crystal & case & theory & remark & log10 of the Eyring rate per bond in s⁻¹ (80 °C, 1 mol/L of etchant) & log10 of the Eyring rate per bond in s⁻¹ (160 °C, 1 mol/L of etchant) \\
\hline
the aqueous cleavage of the Si-N bond of Si(CH3)2(NH2)-NHSiH3 (a cluster model of SiCN) by water (helped by H3PO4) & 3 further explicit waters, etchant at 1 mol/L, associative path & r²SCAN-D4/SMD//B3LYP-D4 & this method missed its lab check; the change with temperature is unreliable; ωB97M-V's Si-N barriers are far below those from measured etch rates & 6.7 & 7.5 \\